First-principles data

Compound	Case	Theory	Remark	Solution energy relative to bixbyite Gd2O3 and monoclinic ZrO2 [eV per Gd]	Vacuum-level offset of the doped film minus that of the undoped film (dopant-side face relative to the opposite face) [eV]
M-phase (P21/c) ZrO2 (001) film with 6 layers of metal ions and vacuum on both sides	2x1 cell, bare film, Gd-doped at 2 Zr sites with 1 O vacancy, cell area 54 Å², dopants in the 2nd cation layer	r²SCAN+rVV10	not checked against measurements; includes a lasting rearrangement of the host	-0.142	-0.55